{"formula": "monoclinic VInSe₄", "sg": "P2₁/c", "case": "NSP calculation", "xc": "r2SCAN", "remark": "doubtful: it includes the strain energy of another functional's geometry", "energy relative to the ferromagnetically initialized configuration [meV per V atom]": 563.3}
{"formula": "trigonal SnVSe₄", "sg": "P-3m1", "case": "NSP calculation", "xc": "rSCAN", "remark": "doubtful: it includes the strain energy of another functional's geometry", "energy relative to the ferromagnetically initialized configuration [meV per V atom]": 354.3}
{"formula": "HfNbV2O8", "sg": "P2", "case": "spins alternating (001) planes", "xc": "optB86b-vdW", "remark": "doubtful: it includes the strain energy of another functional's geometry", "energy relative to the ferromagnetically initialized configuration [meV per V atom]": 126.9}
{"formula": "tetragonal VPbO₃", "sg": "P4mm", "case": "NSP calculation", "xc": "SCAN", "remark": "doubtful: it includes the strain energy of another functional's geometry", "energy relative to the ferromagnetically initialized configuration [meV per V atom]": 233.8}